Crystal	Symmetry	Case	Theory	Principal ¹⁷O hyperfine value (smallest in size) [MHz]	Principal ¹⁷O hyperfine value (middle in size) [MHz]	Principal ¹⁷O hyperfine value (largest in size) [MHz]	Core-polarization part of the isotropic ¹⁷O hyperfine coupling [MHz]
monoclinic HfO<sub>2</sub>	-	Cu–Si defect pair (Cu<sub>i</sub>–Si<sub>Hf</sub>), charge 0, spin 1/2, about C1 symmetry, nucleus: O with 1 Cu at 2.08 Å and 3 Hf at 2.11 to 2.17 Å, 2.08 Å from the atom with the most spin	HSE06	-44.1	-44.4	-66.8	5.50
alpha-Al2O3	R-3c	Sc on Al's site, charge +1, spin 1/2, about C1 symmetry, nucleus: O with 3 Al at 1.85 to 1.95 Å and 1 Sc at 2.04 Å, 2.49 Å from the atom with the most spin	HSE06	1.76	1.79	-26.0	7.45
monoclinic ZrO2	P21/c	Au on Zr's site, charge +2, spin 1/2, about C1 symmetry, nucleus: O with 4 Zr at 2.16 to 2.28 Å, 2.54 Å from the atom with the most spin	HSE06	-1.45	-1.51	-16.9	4.01
periclase (MgO)	-	substitutional Co on the Mg site (CoMg), charge +2, spin 1/2, about D3d symmetry, nucleus: O with 6 Mg at 2.09 to 2.12 Å, 3.62 Å from the atom with the most spin, mean of 2 alike	HSE06	-0.76	-0.76	-2.79	0.36